DFT results

Q: What does G₀W₀@r²SCAN (with r²SCAN's spin-orbit coupling added) give for As4TeSe5 in Cm, no. 8?
A: The smallest direct bandgap in single-shot GW (G₀W₀) with spin–orbit effects is 1.06 eV and the lowest direct bandgap relative to the fundamental bandgap (one-shot GW with spin-orbit interaction) is 0.11 eV.

Q: What does DFT-r2SCAN give for Ac3InN in Pm-3m?
A: The formation enthalpy is -0.9 eV atom⁻¹.

Task: estimate the DFT-r2SCAN result for TbAlSi2 in P-3m1, no. 164.
Answer: compression modulus 85 GPa